LDA on r2SCAN+rVV10 geometries gives an unsupported (111) nanosheet comprising 5 cationic layers of orthorhombic Pca21-Hf0.5Zr0.5O2 (c as polar axis, alternating Hf and Zr planes, at -1.5% biaxial strain, positive face terminated by 1 OH⁻ and negative face by 1 H⁺ per cell of 44 Å²) (remark: not checked against measurements; the bare film is only metastable) an energy change from the bare film (per pair of charges put on the faces, taking up H2O, negative if favorable) of -2.791 eV.